Computed values

| compound | symmetry | system | functional | remark | result |
|---|---|---|---|---|---|
| beta-Si<sub>3</sub>N<sub>4</sub> | - | P-vacancy pair (PSi–VN), charge +1, spin 1/2, on the N site with 3 Si at a mean 1.74 Å, about C1 symmetry, nucleus: P with 3 N at 1.68 Å, part of the defect and with the most spin | DD-PBE0 on HSE06 geometries | this charge is never the stable one | Voronoi atomic spin population ρ 0.285 electrons |
| Si<sub>2</sub>N<sub>2</sub>O | Cmc2<sub>1</sub>, orthorhombic | F-H pair (F<sub>O</sub>–H<sub>i</sub>), charge -1, spin 1/2, about Cs symmetry, nucleus: F with 2 Si at 1.90 to 1.94 Å, part of the defect, 1.9 Å from the atom with the most spin | r2SCAN on HSE06 geometries | this charge is never the stable one | Voronoi atomic spin population ρ 0.075 electrons |
| beta-SiC | - | O-vacancy pair (OC–VSi), 3C polytype, charge 0, spin 1, about C3v symmetry, nucleus: C with 4 Si at 1.88 to 1.91 Å, 2.98 Å from the atom with the most spin, mean of 6 alike | r2SCAN on HSE06 geometries | - | Voronoi atomic spin population ρ 0.032 electrons |
| diamond cubic Si | Fd-3m | C on Si's site next to interstitial C, charge 0, spin 1, about D2d symmetry, nucleus: Si with 4 Si at 2.35 Å, 5.49 Å from the atom with the most spin, mean of 8 alike | r2SCAN on HSE06 geometries | - | Voronoi atomic spin population ρ 0.013 electrons |
| cubic Y<sub>2</sub>O<sub>3</sub> | - | N incorporated on the O sublattice (NO), charge +3, spin 1, about C1 symmetry, nucleus: Y with 5 O at 2.15 to 2.30 Å and 1 N at 2.72 Å, 2.72 Å from the atom with the most spin | DFT-HSE06 | this charge is never the stable one | Voronoi atomic spin population ρ 0.010 electrons; p-orbital spin population in the atom's PAW sphere 0.007 electrons; N<sub>d</sub>↑ − N<sub>d</sub>↓ in the atom's PAW sphere 0.003 electrons; N<sub>f</sub>↑ − N<sub>f</sub>↓ in the atom's PAW sphere 0.002 electrons |
| α-quartz SiO<sub>2</sub> | P3<sub>2</sub>21, trigonal | C-O pair (C<sub>Si</sub>–O<sub>i</sub>), charge -1, spin 1/2, about C1 symmetry, nucleus: Si with 5 O at 1.64 to 1.84 Å, 1.64 Å from the atom with the most spin | DFT-HSE06 | this charge is never the stable one | Voronoi atomic spin population ρ -0.017 electrons; s-orbital spin population in the atom's PAW sphere -0.005 electrons; p-orbital spin population in the atom's PAW sphere -0.011 electrons; N<sub>d</sub>↑ − N<sub>d</sub>↓ in the atom's PAW sphere -0.004 electrons |
| monoclinic HfO2 | P21/c | Mg on Hf's site next to a vacancy of O, charge +1, spin 1/2, on the O site with 3 Hf at a mean 2.08 Å, about C1 symmetry, nucleus: Hf with 7 O at 2.04 to 2.26 Å, 4.62 Å from the atom with the most spin | DD-PBE0 on HSE06 geometries | this charge is never the stable one | Voronoi atomic spin population ρ 0.002 electrons |
| monoclinic ZrO<sub>2</sub> | P2<sub>1</sub>/c, monoclinic | N-H pair (N<sub>O</sub>–H<sub>i</sub>), charge -1, spin 1/2, on the O site with 3 Zr at a mean 2.09 Å, about C1 symmetry, nucleus: Zr with 7 O at 2.03 to 2.28 Å, 3.35 Å from the atom with the most spin | DFT-HSE06 | this charge is never the stable one | Voronoi atomic spin population ρ 0.057 electrons; s-orbital spin population in the atom's PAW sphere 0.004 electrons; N<sub>d</sub>↑ − N<sub>d</sub>↓ in the atom's PAW sphere 0.039 electrons |
| InGaZnO4 | P2/m | Se on O's site, Ga and Zn ordered in rows, charge +3, spin 1/2, on the O site with 1 Ga and 3 In at a mean 2.15 Å, about C1 symmetry, nucleus: Ga with 4 O at 1.81 to 1.93 Å and 1 Se at 2.63 Å, 2.63 Å from the atom with the most spin | DFT-HSE06 | this charge is never the stable one | Voronoi atomic spin population ρ 0.015 electrons; s-orbital spin population in the atom's PAW sphere -0.001 electrons; N<sub>d</sub>↑ − N<sub>d</sub>↓ in the atom's PAW sphere 0.005 electrons |
| hexagonal La<sub>2</sub>O<sub>3</sub> | P-3m1, trigonal | F incorporated on the O sublattice (FO), charge 0, spin 1/2, on the O site with 6 La at a mean 2.73 Å, about C3v symmetry, nucleus: La with 7 O at 2.31 to 2.76 Å, 3.97 Å from the atom with the most spin, mean of 3 alike | DD-PBE0 on HSE06 geometries | this charge is never the stable one; the defect's images may have set the spin's place | Voronoi atomic spin population ρ 0.005 electrons |
| zinc blende Si<sub>0.5</sub>Ge<sub>0.5</sub> | - | B-vacancy pair (BGe–VSi), an ordered alloy, charge -1, spin 1, about C3v symmetry, nucleus: Si with 4 Ge at 2.40 to 2.42 Å, 2.42 Å from the atom with the most spin, mean of 6 alike | DD-PBE0 on HSE06 geometries | the ground state is unsure | Voronoi atomic spin population ρ 0.059 electrons |
| wurtzite ZnO | - | Mn incorporated on the Zn sublattice (MnZn), charge +1, spin 2, about Cs symmetry, nucleus: Mn with 4 O at 1.88 to 1.94 Å, part of the defect and with the most spin | DFT-HSE06 | - | Voronoi atomic spin population ρ 3.737 electrons; s-orbital spin population in the atom's PAW sphere 0.020 electrons; p-orbital spin population in the atom's PAW sphere 0.048 electrons; N<sub>d</sub>↑ − N<sub>d</sub>↓ in the atom's PAW sphere 3.614 electrons |
| alpha-Al<sub>2</sub>O<sub>3</sub> | R-3c, rhombohedral | C-N pair (CO–NO), charge +1, spin 1, about C1 symmetry, nucleus: Al with 5 O at 1.86 to 1.99 Å and 1 C at 2.02 Å, 2.02 Å from the atom with the most spin | DFT-HSE06 | the ground state is unsure | Voronoi atomic spin population ρ 0.077 electrons; s-orbital spin population in the atom's PAW sphere 0.015 electrons; p-orbital spin population in the atom's PAW sphere 0.028 electrons; N<sub>d</sub>↑ − N<sub>d</sub>↓ in the atom's PAW sphere 0.016 electrons |
| wurtzite AlN | - | Si incorporated on the N sublattice (SiN), charge +2, spin 3/2, about C3v symmetry, nucleus: Si with 4 Al at 2.39 to 2.42 Å, part of the defect and with the most spin | PBEsol on HSE06 geometries | - | Voronoi atomic spin population ρ 1.343 electrons |
| diamond-cubic Ge | Fd-3m, cubic | divacancy (V2) (VGe–VGe), at the measured lattice, charge -2, spin 1, about C2h symmetry, nucleus: Ge with 3 Ge at 2.49 to 2.51 Å, 3.35 Å from the atom with the most spin, mean of 2 alike | r2SCAN on HSE06 geometries | the ground state is unsure; probably depends on the cell's size | Voronoi atomic spin population ρ 0.088 electrons |
| cassiterite (SnO<sub>2</sub>) | - | vacant O site (VO), charge +1, spin 1/2, about C2v symmetry, nucleus: Sn with 6 O at 2.05 to 2.08 Å, 3.78 Å from the atom with the most spin, mean of 2 alike | DFT-HSE06 | - | Voronoi atomic spin population ρ 0.002 electrons; s-orbital spin population in the atom's PAW sphere 0.004 electrons |